Mg4TiAg5 (P4/mmm) was studied in r²SCAN, where its ΔHf equals -0.15 eV per atom.

W2Sn3SSe9 (P3m1) was studied in r2SCAN+rVV10, where its ΔHf equals -0.32 eV per atom.